compound; theory; remark; distance to the closest W atom at the transition state for the easiest surface hop [Å]; height above the topmost atom of the clean surface at the saddle point of the lowest-barrier hop [Å]; q_Bader(TS), lowest-barrier hop [e]; abs(μ_spin) on the adatom (Hirshfeld, easiest-hop saddle) [μB]
a single Mo adatom on W(110) with Zr in a quarter of its top layer; r²SCAN+rVV10; the added element's arrangement is assumed; 2.32; 1.82; -0.10; 2.50